Relaxed structures from a DFT study of O on C's site near the interface of SiO2 on the polar faces of 4H-SiC

They can include metastable forms and reference structures, such as a clean host or a free molecule. Learned potentials proposed many of the starting structures, and made any amorphous part.

A periodic cell (C181H16O127Si240, charge +2), relaxed in HSE06:
564
Lattice="10.6704 11.089 0 -11.524 11.089 0 -0.8096 0.6209 25.9901" pbc="T T T"
C 4.056 4.633 0.514
C 3.63 15.725 0.514
C -7.932 7.628 0.638
C 3.165 7.626 0.639
C 0.968 5.302 0.735
C -4.944 6.866 0.715
C 6.152 6.864 0.715
C -2.825 9.034 0.717
C 8.271 9.033 0.715
C -3.563 12.138 0.747
C 7.535 12.137 0.745
C -6.59 12.722 0.662
C 4.506 12.725 0.662
C 0.54 16.392 0.735
C 1.885 2.383 0.777
C -1.084 3.054 0.805
C -1.913 6.071 0.816
C 0.182 8.293 0.819
C -5.793 9.82 0.795
C 5.303 9.819 0.797
C -8.782 10.563 0.774
C 2.316 10.564 0.775
C -0.675 11.206 0.784
C 10.422 11.205 0.78
C 1.458 13.473 0.776
C -1.513 14.144 0.806
C -4.495 14.981 0.794
C 6.604 14.982 0.791
C -2.342 17.159 0.82
C -0.246 19.381 0.819
Si 2.75 5.853 1.179
Si -7.898 13.987 1.244
Si 3.199 13.99 1.242
Si 2.322 16.944 1.178
Si -6.224 8.089 1.34
Si 4.873 8.088 1.341
Si -4.065 10.33 1.282
Si 7.032 10.329 1.281
Si -5.792 16.22 1.302
Si 5.307 16.222 1.3
Si 0.606 3.582 1.397
Si -2.361 4.323 1.398
Si -0.227 6.588 1.446
Si -3.245 7.324 1.357
Si 1.894 8.822 1.354
Si -1.117 9.503 1.388
Si -7.065 11.045 1.373
Si 4.032 11.046 1.372
Si -10.067 11.753 1.393
Si 1.031 11.754 1.393
Si -4.93 13.267 1.364
Si 6.169 13.267 1.36
Si 0.177 14.671 1.397
Si -2.79 15.411 1.403
Si -0.655 17.676 1.447
Si -3.674 18.412 1.358
Si 1.466 19.911 1.353
Si -1.545 20.592 1.387
Si -1.893 12.457 1.512
Si 9.205 12.456 1.51
C 2.75 5.846 3.135
C 2.322 16.936 3.132
C -3.222 7.323 3.241
C -6.221 8.076 3.225
C 4.876 8.075 3.228
C 1.905 8.808 3.244
C -4.064 10.316 3.202
C 7.033 10.315 3.202
C 6.167 13.244 3.247
C -7.904 13.989 3.173
C 3.193 13.991 3.171
C -5.798 16.203 3.206
C 5.3 16.204 3.202
C -3.651 18.411 3.244
C 1.477 19.897 3.242
C 0.619 3.612 3.276
C -2.361 4.361 3.271
C -0.221 6.575 3.301
C -1.098 9.525 3.271
C -7.063 11.039 3.252
C 4.034 11.039 3.253
C -10.056 11.759 3.273
C 1.042 11.76 3.274
C -1.923 12.48 3.347
C 9.175 12.479 3.345
C -4.931 13.243 3.25
C 0.191 14.701 3.276
C -2.79 15.449 3.276
C -0.65 17.664 3.301
C -1.526 20.613 3.27
Si 2.342 4.128 3.825
Si 4.447 6.344 3.828
Si -4.507 8.576 3.837
Si 6.59 8.575 3.839
Si -6.215 14.479 3.849
Si 4.882 14.481 3.843
Si 1.913 15.22 3.822
Si 4.02 17.435 3.824
Si 0.211 1.898 3.926
Si -0.652 4.847 3.895
Si -3.661 5.599 3.855
Si 1.498 7.075 3.855
Si -1.516 7.807 3.891
Si -7.492 9.31 3.869
Si 3.606 9.31 3.869
Si 0.618 10.029 3.885
Si -2.373 10.753 3.904
Si 8.725 10.753 3.904
Si -5.354 11.521 3.867
Si 5.744 11.521 3.864
Si -8.34 12.271 3.861
Si 2.758 12.272 3.859
Si -0.217 12.988 3.927
Si -3.227 13.725 3.897
Si 7.872 13.726 3.891
Si -1.081 15.936 3.897
Si -4.089 16.687 3.859
Si 1.069 18.165 3.854
Si -1.945 18.896 3.893
Si 0.19 21.118 3.885
C 2.345 4.129 5.74
C -3.655 5.601 5.748
C 4.454 6.348 5.737
C -4.508 8.57 5.739
C 6.589 8.569 5.744
C 4.887 14.475 5.745
C 1.916 15.22 5.736
C 4.026 17.438 5.73
C 0.202 1.9 5.801
C -0.652 4.854 5.776
C 1.496 7.078 5.755
C -1.511 7.811 5.776
C -7.491 9.308 5.765
C 3.609 9.309 5.769
C 0.623 10.033 5.783
C -2.372 10.758 5.787
C 8.722 10.757 5.787
C -5.354 11.509 5.761
C 5.744 11.51 5.76
C -8.34 12.265 5.766
C 2.758 12.267 5.766
C -0.224 12.989 5.804
C -3.227 13.724 5.779
C 7.872 13.726 5.773
C -6.211 14.474 5.752
C -1.082 15.942 5.777
C -4.083 16.688 5.754
C 1.065 18.167 5.752
C -1.941 18.899 5.778
C 0.193 21.122 5.781
Si 0.642 3.632 6.378
Si -2.368 4.367 6.367
Si 2.764 5.846 6.381
Si -0.214 6.583 6.368
Si -3.233 7.333 6.358
Si -6.213 8.072 6.367
Si 4.886 8.07 6.37
Si 1.909 8.802 6.388
Si -1.086 9.534 6.397
Si -4.082 10.281 6.395
Si 7.015 10.281 6.394
Si -7.06 11.029 6.39
Si 4.038 11.032 6.383
Si -10.041 11.76 6.403
Si 1.057 11.761 6.401
Si -1.945 12.487 6.385
Si 9.153 12.488 6.382
Si -4.938 13.229 6.378
Si 6.162 13.234 6.367
Si -7.91 13.984 6.387
Si 3.186 13.991 6.376
Si 0.214 14.723 6.378
Si -2.796 15.453 6.374
Si -5.794 16.203 6.362
Si 5.303 16.207 6.353
Si 2.336 16.939 6.378
Si -0.643 17.671 6.37
Si -3.66 18.419 6.363
Si 1.48 19.891 6.388
Si -1.514 20.623 6.399
C -2.362 4.364 8.249
C -5.369 5.121 8.24
C -0.207 6.588 8.25
C -3.233 7.339 8.236
C -3.663 18.426 8.245
C 0.648 3.631 8.26
C 2.762 5.845 8.286
C -6.21 8.071 8.265
C 4.888 8.071 8.278
C -9.19 8.803 8.282
C 1.913 8.803 8.291
C -1.081 9.539 8.287
C -4.08 10.285 8.29
C 7.013 10.285 8.297
C -7.061 11.025 8.29
C 4.039 11.031 8.295
C -10.044 11.763 8.295
C 1.059 11.763 8.302
C -1.943 12.484 8.26
C 9.152 12.484 8.258
C -4.94 13.219 8.265
C 6.161 13.226 8.254
C -7.908 13.977 8.29
C 3.187 13.987 8.28
C 0.22 14.723 8.26
C -2.791 15.451 8.256
C -5.796 16.206 8.252
C 2.332 16.939 8.28
C -0.639 17.676 8.25
C -1.514 20.628 8.287
Si -1.054 3.11 8.842
Si -1.933 6.122 8.816
Si -1.481 14.199 8.846
Si -4.529 14.948 8.835
Si 6.57 14.96 8.822
Si -2.36 17.208 8.825
Si 1.055 5.347 8.905
Si -4.932 6.841 8.881
Si -7.907 7.574 8.912
Si 3.191 7.564 8.911
Si 0.201 8.305 8.897
Si -2.799 9.051 8.898
Si -5.786 9.789 8.919
Si 5.31 9.789 8.912
Si -8.763 10.527 8.914
Si 2.337 10.528 8.905
Si -11.758 11.27 8.904
Si -0.664 11.271 8.902
Si -3.646 12.011 8.915
Si 7.452 12.015 8.906
Si -6.638 12.742 8.939
Si 4.463 12.765 8.906
Si -9.611 13.491 8.921
Si 1.486 13.5 8.913
Si -7.487 15.696 8.916
Si 3.609 15.712 8.905
Si 0.628 16.443 8.906
Si -5.358 17.923 8.89
Si -0.227 19.394 8.9
Si -3.225 20.138 8.901
C -1.043 3.095 10.705
C -1.931 6.128 10.666
C -1.465 14.185 10.71
C -4.536 14.938 10.689
C 6.561 14.952 10.676
C -2.364 17.214 10.677
C 1.054 5.341 10.819
C -4.928 6.839 10.779
C -7.903 7.576 10.82
C 3.195 7.561 10.831
C 0.207 8.301 10.798
C -2.794 9.049 10.795
C -5.782 9.789 10.826
C -8.766 10.527 10.804
C 2.347 10.529 10.832
C -11.766 11.276 10.799
C -0.659 11.276 10.797
C -3.635 12.014 10.829
C 7.451 12.018 10.824
C 4.464 12.775 10.844
C -9.613 13.498 10.83
C 1.488 13.505 10.825
C -7.483 15.695 10.829
C 3.615 15.714 10.817
C 0.627 16.437 10.819
C -5.363 17.926 10.8
C -0.235 19.388 10.793
C -3.234 20.138 10.802
C 5.301 9.796 10.86
C -6.637 12.739 10.871
Si -2.357 4.362 11.079
Si -2.788 15.445 11.092
Si -1.504 1.429 11.446
Si 0.605 3.615 11.449
Si -5.322 5.108 11.378
Si 2.763 5.827 11.447
Si -0.258 6.559 11.379
Si -3.214 7.305 11.378
Si -9.2 8.805 11.417
Si 1.91 8.787 11.409
Si -1.081 9.546 11.388
Si -4.072 10.283 11.438
Si 7.029 10.289 11.429
Si 4.04 11.059 11.361
Si -10.049 11.764 11.405
Si 1.044 11.775 11.384
Si 6.197 13.278 11.423
Si 0.178 14.72 11.449
Si -5.75 16.174 11.385
Si 2.337 16.946 11.448
Si -0.685 17.655 11.395
Si -3.641 18.39 11.39
Si -1.51 20.635 11.392
Si -6.194 8.068 11.46
Si 4.889 8.054 11.459
Si -7.072 10.998 11.481
Si -1.929 12.519 11.453
Si -4.912 13.25 11.451
Si -7.919 13.981 11.498
Si 3.173 14.019 11.475
C -2.36 4.34 12.804
C -2.778 15.423 12.817
O 4.091 11.264 13.242
C 1.095 11.742 13.241
C -5.276 5.094 13.258
C -0.306 6.518 13.281
C -3.195 7.27 13.273
C -9.224 8.799 13.291
C 1.864 8.765 13.31
C -1.07 9.555 13.258
C -4.066 10.278 13.326
C 6.972 10.284 13.327
C -10.051 11.762 13.262
C -5.693 16.146 13.269
C -0.714 17.621 13.297
C -3.633 18.359 13.289
C -1.525 20.648 13.263
C -1.523 1.451 13.428
C 0.559 3.615 13.402
C 2.78 5.836 13.367
C 4.918 8.025 13.441
C -6.176 8.061 13.401
C -7.073 10.976 13.405
C -1.911 12.534 13.441
C -4.886 13.254 13.385
C 6.197 13.294 13.366
C 0.149 14.713 13.403
C 2.36 16.955 13.353
C -7.936 13.996 13.463
C 3.169 14.026 13.453
Si -0.908 4.777 13.837
Si -3.456 5.443 13.782
Si -1.51 7.813 13.838
Si -1.325 15.881 13.844
Si -3.875 16.515 13.8
Si -1.93 18.903 13.848
Si -2.727 2.892 13.868
Si 4.561 6.208 13.94
Si -6.541 6.31 13.918
Si 1.369 6.986 13.905
Si -10.485 10.046 13.884
Si 0.608 10.037 13.888
Si -2.363 10.771 13.934
Si 8.725 10.779 13.932
Si 5.799 11.589 13.94
Si 2.727 12.295 13.915
Si -3.154 13.964 13.88
Si 0.992 18.168 13.895
Si 0.224 1.862 13.994
Si 2.242 4.154 14.043
Si -4.432 8.527 13.957
Si 6.671 8.518 13.987
Si -7.543 9.216 14.036
Si -5.348 11.507 13.972
Si -8.364 12.221 13.966
Si -0.169 12.964 13.993
Si -6.165 14.472 13.966
Si 4.931 14.536 13.96
Si 1.813 15.309 14.043
Si 3.429 8.73 14.193
C -2.378 4.407 15.125
C -2.793 15.491 15.137
H 0.833 18.231 15.342
H 1.251 7.084 15.356
O -6.304 6.161 15.541
O -1.546 7.936 15.464
O -10.445 10.211 15.526
O 0.684 10.182 15.524
O 5.457 11.512 15.502
O 2.627 11.953 15.5
O -1.991 19.035 15.476
O 4.757 6.108 15.568
O -4.095 8.552 15.583
O 6.985 8.558 15.605
O -7.775 8.934 15.647
O -2.343 10.497 15.559
O 8.703 10.511 15.556
O -5.448 11.51 15.586
O -8.581 12.107 15.592
O 0.125 12.742 15.639
O -6.001 14.691 15.591
O 5.086 14.723 15.586
O 0.422 1.652 15.65
O 1.971 4.434 15.653
O 1.558 15.573 15.654
O 3.255 8.726 15.767
Si -2.603 8.988 16.127
Si -3.035 20.089 16.138
H -2.393 4.442 16.21
Si -10.003 11.624 16.226
Si 1.172 11.584 16.201
H -2.81 15.532 16.222
Si -6.361 15.946 16.543
Si 4.751 16.011 16.52
H -0.732 1.753 17.073
Si 2.356 5.001 17.127
Si -8.02 8.243 17.112
Si 5.694 11.786 17.1
H -1.072 12.92 17.12
Si 1.962 16.227 17.096
O 2.01 17.838 17.078
O 2.351 6.62 17.185
Si -5.289 11.813 17.154
Si 2.99 8.089 17.286
O -4.046 12.828 17.318
O 6.968 12.755 17.267
O -7.671 15.57 17.405
O 3.44 15.653 17.388
O -4.839 5.286 17.651
O -2.336 8.914 17.688
O 5.926 10.319 17.749
O -6.617 12.543 17.739
O 4.394 12.524 17.718
O -5.292 16.34 17.673
O -2.776 20.035 17.7
O -6.561 8.17 17.783
O 1.319 11.443 17.79
O -9.884 11.484 17.823
O -1.142 1.495 17.907
O 4.455 8.075 17.925
O -5.03 10.382 17.875
O -1.477 12.64 17.946
O 1.986 9.002 18.135
O -9.015 9.096 18.057
O 1.466 4.417 18.33
Si 8.115 13.185 18.344
O 1.069 15.678 18.322
O -2.459 3.722 18.447
Si -2.901 13.23 18.386
O -2.818 14.855 18.5
Si -5.519 9.04 18.646
O -2.164 6.433 18.672
Si 5.54 9.024 18.655
O -2.589 17.553 18.7
Si -2.703 7.944 18.926
Si -9.62 10.309 18.944
Si -3.137 19.06 18.938
O -4.312 8.043 19.037
Si 1.461 10.298 18.967
O -4.751 19.149 19.018
Si 4.097 13.294 19.126
Si -5.221 5.014 19.247
Si -6.95 13.259 19.159
O -8.514 13.618 19.32
O 2.545 13.697 19.266
Si -5.659 16.093 19.277
Si -2.412 5.015 19.435
O -6.041 14.54 19.437
O 5.056 14.544 19.358
Si -2.834 16.145 19.484
Si 1.875 3.6 19.688
O 0.035 10.082 19.662
O 7.697 12.501 19.747
Si 1.444 14.805 19.654
H 4.4 16.988 19.741
O -0.36 21.092 19.656
O -3.331 12.529 19.775
H -6.716 16.98 19.752
O -6.242 9.5 19.999
O 4.898 9.571 20.009
O -3.87 5.182 20.119
O -4.307 16.304 20.135
O 0.536 2.881 20.238
O -2.019 8.545 20.243
O -8.578 10.642 20.158
O 2.517 10.618 20.162
O 0.096 14.091 20.185
O -6.515 12.189 20.271
O 4.513 12.242 20.265
O -2.48 19.663 20.263
O -1.282 4.777 20.551
O -1.748 15.92 20.646
Si -7.029 10.722 20.677
Si 4.058 10.761 20.683
Si -1.021 9.671 20.821
Si -1.439 20.766 20.815
O 2.404 4.603 20.872
O 2 15.749 20.872
Si -0.529 3.54 21.281
O -1.893 10.931 21.328
O 9.226 10.963 21.284
Si -2.859 12.234 21.287
Si 8.21 12.225 21.255
Si -0.944 14.672 21.298
O -1.614 2.442 21.715
O -1.973 13.521 21.736
O 1.055 6.666 21.759
O 0.621 17.783 21.767
O -0.22 8.994 22.053
O -0.674 20.1 22.074
Si 1.633 5.207 22.175
O -6.574 10.651 22.228
O 4.493 10.687 22.234
O -4.189 12.026 22.203
O 6.894 11.998 22.186
Si 1.223 16.333 22.179
O 0.376 4.193 22.475
O -0.014 15.297 22.486
Si 0.206 7.616 22.759
Si -0.233 18.723 22.77
Si -5.478 11.517 23.069
Si 5.612 11.523 23.076
O -1.118 6.784 23.22
O -1.552 17.88 23.228
O 2.517 5.449 23.508
O 2.105 16.582 23.511
O -6.316 12.643 23.836
O 4.798 12.662 23.848
O 1.16 7.906 24.039
O 0.721 19.013 24.05
O -2.271 4.467 24.133
O -2.696 15.554 24.131
O 3.693 14.792 24.245
O -1.341 2.038 24.335
O -6.026 6 24.327
O -7.164 8.193 24.289
O 3.935 8.2 24.289
O -4.422 8.251 24.307
O 6.159 10.65 24.304
O -4.926 10.657 24.306
O -1.775 13.124 24.342
O -7.379 14.788 24.252
O -6.466 17.092 24.32
O -4.85 19.337 24.306
O -8.719 10.125 24.353
O 2.368 10.118 24.351
O -2.384 10.378 24.364
O -11.101 11.254 24.354
O -0.004 11.26 24.355
O -8.904 12.683 24.39
O 2.202 12.674 24.387
O -2.819 21.474 24.359
Si -1.505 5.879 24.494
Si -1.935 16.968 24.497
Si -7.85 16.256 24.614
Si 3.25 16.266 24.616
Si -5.783 7.521 24.837
Si 5.312 7.519 24.837
Si -8.659 8.571 24.778
Si 2.438 8.566 24.777
Si -7.443 13.29 24.765
Si 3.653 13.297 24.766
Si -3.781 9.676 24.852
Si 7.312 9.676 24.851
Si -9.602 11.33 24.921
Si 1.495 11.328 24.922
Si -1.469 11.634 24.911
Si 9.629 11.635 24.906
Si -2.3 3.125 25.07
Si -2.733 14.215 25.072
O -0.099 5.667 25.315
O -0.528 16.756 25.316
O -2.535 6.774 25.375
O -4.084 13.24 25.363
O 7.023 13.232 25.361
O -2.97 17.856 25.379
H 0.994 3.012 25.673
H -0.648 8.869 25.715
H -6.633 10.453 25.692
H 4.463 10.45 25.694
H 0.565 14.102 25.672
H -5.275 15.588 25.689
H 5.825 15.59 25.686
H -1.075 19.957 25.714
